Calculated properties

Calculations on the reaction RuCp2 → Ru(C5H5)* + C5H5* (RuCp2 = bis(cyclopentadienyl)ruthenium) on bare (0001) face of cobalt (surface cell area 0.84 nm²) with optB88-vdW//r²SCAN+rVV10 (remark: not checked against measurements) yield an energy change of reaction from isolated reactants to adsorbed products of -1.93 eV.
With transition-state theory on HSE06-D3(BJ)//r²SCAN+rVV10, we obtain for the reaction O-H* + HfCl4 → O-HfCl3* + HCl at a full inhibitor layer of bis(dimethylamino)dimethylsilane (bound by SiMe2(NMe2)2 + H* → SiC4H12N* + C2H7N; 1.8 per nm²) on amorphous Al2O3 with 7.2 OH/nm² (1.11 nm² slab cell, gas phase at 10 Pa) (remark: not checked against measurements; a lower path may exist; from a constrained structure, not a true saddle; one patch of a glass that a learned potential made; the separated products may be too high; the slab has a lower form; the top may be a constrained point on the way into the layer; with estimated vibrations) a base-10 logarithm of the per-site net rate in s⁻¹ at 150 °C, assuming no competing reactions of -1.7 and a base-10 logarithm of the per-site net rate in s⁻¹ at 250 °C, assuming no competing reactions of 1.0.
With transition-state theory on optB88-vdW//r²SCAN+rVV10, we obtain for the reaction [C9H22NO3Si]* + Ru(tmm)(CO)3 → [C9H22NO3Si]Ru(tmm)(CO)2* + CO (Ru(tmm)(CO)3 = tricarbonyl(trimethylenemethane)ruthenium) at a full inhibitor layer of (3-aminopropyl)triethoxysilane (bound by APTES → SiC9H22NO3* + ½ H2; 1.3 per nm²) on bare (0001) face of ruthenium (1.57 nm² slab cell, gas phase at 10 Pa) (remark: not checked against measurements; from a constrained structure, not a true saddle; the final products' energy is unknown; with estimated vibrations) a base-10 logarithm of the per-site net rate in s⁻¹ at 150 °C, assuming no competing reactions of -20.4, a base-10 logarithm of the per-site net rate in s⁻¹ at 250 °C, assuming no competing reactions of -16.8 and a base-10 logarithm of the per-site net rate in s⁻¹ at 350 °C, assuming no competing reactions of -14.2.
Calculations on the reaction Si3H8 → SiH2(SiH3)* + SiH3* (opening one of the surface's Si-Si bonds) on Si(110), with one H on each top Si atom (1.25 nm² cell) with r²SCAN+rVV10 (remark: this method missed its lab check on barriers) yield an activation barrier from the adsorbed state of 3.03 eV and an apparent activation energy relative to the separated reactants of 2.70 eV.
With r²SCAN+rVV10, we obtain for Mo(CO)6 adsorbed on a full inhibitor layer of 1-octanethiol (bound by OctSH → C8H17S* + ½ H2; 5.6 per nm²), less one molecule per cell, on clean (100)-oriented TiN surface (surface cell area 1.78 nm²) (remark: its electronic state is in doubt; the reference layer relaxed to a lower form) a shortest O–H distance between the molecule and an inhibitor (O in the molecule, H in the inhibitor) of 2.49 Å, a Δz of the precursor's Mo from the undisturbed layer's top heavy atom, positive above it of 2.2 Å and a net Bader charge on the adsorbed molecule of -0.02 e.
Calculations on the reaction O-H* + Cu(dmap)2 → O-Cu(dmap)* + Hdmap (Cu(dmap)2 = bis(1-dimethylamino-2-propoxo)copper) at a full inhibitor layer of (dimethylamino)trimethylsilane (bound by SiMe3(NMe2) + H* → SiC3H9* + C2H7N; 2.8 per nm²), less one molecule per cell, on amorphous SiO2 with 4.1 OH/nm² (surface cell area 1.45 nm²) with HSE06-D3(BJ)//r²SCAN+rVV10 (remark: not checked against measurements; an unconfirmed saddle; one patch of a glass that a learned potential made; the slab has a lower form) yield an apparent activation energy relative to the separated reactants of -0.17 eV and an activation barrier from the adsorbed state of 0.95 eV.
Calculations on the reaction C2H6Si* → CH3* + CH3Si* at a full inhibitor layer of dichlorodimethylsilane (bound by SiMe2Cl2 → SiC2H6* + 2 Cl*; 2.0 per nm²) on bare W(110) (1.48 nm² cell) with RPBE//r²SCAN+rVV10 (remark: r2SCAN+rVV10 missed its lab check on layers' densities and losses; other bonds change too; the products may lie far above their lowest places) yield an energy of reaction to the adsorbed products of -0.02 eV.
Calculations on an inhibitor layer of butanethiol (bound by BuSH → C4H9S* + ½ H2) on bare (110) face of tantalum (surface cell area 1.23 nm²) with r²SCAN+rVV10 (remark: this method missed its lab check on layers' densities and losses) yield an incremental reaction energy per molecule from 0 to 0.8 molecules per nm² of -3.69 eV.
Calculations on the reaction N-H* + Rh(acac)3 → N-Rh(acac)2* + Hacac (Rh(acac)3 = tris(acetylacetonato)rhodium) on NH2/NH-terminated amorphous Si3N4 (4.3 NH2/nm², 4.3 NH/nm²) (2.33 nm² slab cell, gas phase at 10 Pa) with transition-state theory on HSE06-D3(BJ)//r²SCAN+rVV10 (remark: r2SCAN+rVV10 missed its lab check on sticking probabilities; a lower path may exist; its edge-sharing tetrahedra may be unusually reactive; one patch of a glass that a learned potential made; the slab has a lower form) yield an Arrhenius activation energy referenced to the adsorbed state at 250 °C of 1.68 eV, a lg(k/s⁻¹) for the reaction starting from the adsorbed state, 250 °C of -3.8, a log10(k_rev/s⁻¹) at 250 °C of 6.2 and a log10 of the probability of reaction per gas-surface collision at 250 °C of -12.4.
With transition-state theory on optB88-vdW//r²SCAN+rVV10, we obtain for the reaction Ru(C5H5)(CO)2* + H2 → RuH(CO)2* + CpH on amorphous WO3 with 4.1 OH per nm² (a model of tungsten's native oxide), carrying the product of O-H* + RuCpEt(CO)2 → O-Ru(C5H5)(CO)2* + C2H6 (1.46 nm² slab cell, gas phase at 10 Pa) (remark: not checked against measurements; a lower path may exist; one patch of a glass that a learned potential made; other bonds change too; the precursor's own reaction is doubtful) a base-10 logarithm of the per-site net rate in s⁻¹ at 150 °C, assuming no competing reactions of -15.7, a base-10 logarithm of the per-site net rate in s⁻¹ at 250 °C, assuming no competing reactions of -11.8, a base-10 logarithm of the per-site net rate in s⁻¹ at 350 °C, assuming no competing reactions of -9.1 and a base-10 logarithm of the per-site net rate in s⁻¹ at 450 °C, assuming no competing reactions of -7.1.
Calculations on the reaction MoCl5 → MoCl4* + Cl* at a full inhibitor layer of (dimethylamino)trimethylsilane (bound by SiMe3(NMe2) → SiC4H12N* + CH3*; 1.1 per nm²) on bare WC(0001) with W termination (0.88 nm² slab cell, gas phase at 10 Pa) with transition-state theory on optB88-vdW//r²SCAN+rVV10 (remark: not checked against measurements; an upper limit; other bonds change too; with estimated vibrations) yield a base-10 logarithm of the per-site net rate in s⁻¹ at 250 °C, assuming no competing reactions of 4.1, a base-10 logarithm of the per-site net rate in s⁻¹ at 400 °C, assuming no competing reactions of 4.1 and a base-10 logarithm of the per-site net rate in s⁻¹ at 550 °C, assuming no competing reactions of 4.0.
With r²SCAN+rVV10, we obtain for the reaction C6H15OSi* + H2O → C6H16OSi + OH* at a full inhibitor layer of butyl(dimethylamino)dimethylsilane (bound by SiMe2(nBu)(NMe2) + H* → SiC6H15* + C2H7N; 2.5 per nm²) on amorphous HfO2 with 6.7 OH/nm² (surface cell area 1.19 nm²) (remark: this method missed its lab check on layers' densities and losses; crowded by its periodic images; one patch of a glass that a learned potential made) an activation barrier from the adsorbed state of 0.72 eV and an apparent activation energy relative to the separated reactants of -0.37 eV.